PET-MAD-S 1.6 (machine-learned potential) run on AsTaTe (Immm, No. 71) finished: VRH shear modulus G = 61.71 GPa, Hill-averaged Young's modulus = 152.6 GPa, Voigt-Reuss-Hill Poisson ratio ν_VRH = 0.236, polycrystalline longitudinal sound velocity = 4.206 km/s, isotropic aggregate VS = 2.471 km/s, ΘD (elastic) = 295.6 K
HSE06 run on IrNiSr (Imma, No. 74) finished: V/N = 17.8 Å3/atom
PBEsol run on AsCNbZr (P-3m1, No. 164), P-3m1 ordering, 10% unlike pairs finished: electronic density of states near the Fermi level (within about 0.4 eV) = 0.220 states/eV per atom
HSE06 run on AlAs₅In₄ (Cm, No. 8), biaxially strained by +1.5% in the (100) plane finished: lattice parameter a = 14.09 Å, lattice constant b = 4.317 Å, cell length c = 10.57 Å, crystal density = 5.158 g/cm^3, average nearest-neighbor distance = 2.580 Å, d_min(In–first shell) = 2.634 Å
HSE06 run on HgS₂Se₂Zn₃ (R3m, No. 160) finished: computed lowest direct band-gap energy E_dir = 1.730 eV
r²SCAN run on La6MoO12 (R-3) finished: V/N = 16.0 Å3/atom
PBEsol run on Mg₃SSe₂TeZn (Amm2, No. 38), lattice fixed to that of Cd₃ZnSTeSe₂ finished: hole eff. mass (directional harmonic avg.) = 0.428 m_e, VRH shear modulus G = 17.16 GPa, Hill-averaged Young's modulus = 44.85 GPa, Voigt-Reuss-Hill Poisson ratio ν_VRH = 0.306, polycrystalline longitudinal sound velocity = 4.204 km/s
PBEsol run on AsLaPt (I4₁md, No. 109) finished: lowest q = 0 optical phonon frequency ν_opt (minus sign if imaginary) = 39.08 cm-1
LDA run on InO₃Si (P-31m, No. 162), [1-100] axis strained by -3%, remaining dimensions unchanged finished: CBM effective mass = 0.33 m_e
HISS run on Ta6S (P-1) finished: computed energy band gap = 0.00 eV
PBEsol run on lithium thioantimonate(III) (Li₃SbS₃) (R-3, No. 148), biaxially strained by +2% in the (0001) plane finished: hole eff. mass (directional harmonic avg.) = 1.104 m_e, E(ε) − E(0) = 2.703 meV/atom, average in-plane stress (σxx + σyy)/2 (tensile > 0) = 1.147 GPa
HSE06+D3 run on C₁₂H₁₄Cl₂N₂O₈ (P-1, No. 2), at a pressure of 1.5 GPa finished: computed lowest direct band-gap energy E_dir = 4.772 eV
PET-OMat-S (machine-learned potential) run on L12 TaCo3 (Pm-3m), +1.5% shear strain between [001] and [110] finished: E(ε) − E(0) = 1.409 meV/atom, shear stress = 2.488 GPa
MACE-MPA-0+D3(BJ) (machine-learned potential) run on GaO₇ScZn₄ (P6₃/mmc, No. 194) finished: B0 = 155 GPa
PBEsol run on B₄CoFe₄Pd₃ (Amm2, No. 38) finished: ΔHf = -0.15 eV per atom
HSE06 run on SSc₂Se₂ (Immm, No. 71) finished: computed energy band gap = 1.24 eV
GW (G₀W₀@PBE) run on galena (lead sulphide), biaxially strained by -0.5% in the (110) plane finished: computed lowest direct band-gap energy E_dir = 0.737 eV [measured: unstrained PbS (rocksalt, Fm-3m): smallest direct gap 0.41 eV (300 K, direct)]
SCAN run on rhenium triboride (ReB₃) (R-3m, No. 166), biaxially strained by -3% in the (0001) plane finished: electronic density of states near the Fermi level (within about 0.2 eV) = 0.241 states/eV per atom
PBEsol+D3 run on CdMg₂O₄Zn (Pm, No. 6), uniaxially strained by +0.8% along [100] finished: V/N = 12.9 Å3/atom
PBEsol run on Al₂Co₅Mo (R-3m, No. 166) (remark: doubtful) finished: electronic density of states near the Fermi level (within about 0.2 eV) = 1.013 states/eV per atom, spin polarization near EF = -27.31 %, maximum atom-resolved spin moment = 1.571 μ_B
PBEsol run on Ag₂SmZn (C2/c, No. 15) finished: ΔHf = -0.22 eV per atom
r²SCAN run on indium mononitride (InN), biaxially strained by +1.5% in the (0001) plane finished: lowest q = 0 optical phonon frequency ν_opt (minus sign if imaginary) = 89.84 cm-1
HSE06 run on Al2Te3 (I41md), +2.4% uniaxial strain along [110] finished: lattice parameter a = 7.761 Å, cell length c = 11.97 Å, crystal density = 4.028 g/cm^3, average nearest-neighbor distance = 2.603 Å, d_min(Al–first shell) = 2.579 Å, longest center-to-vertex distance in the Al coordination polyhedron = 2.682 Å [measured: unstrained Al2Te3 (phase not stated): density 4.54 g/cm³]
SevenNet-0 (machine-learned potential) run on CaCoF₅ (C2/m, No. 12) finished: V/N = 14.7 Å3/atom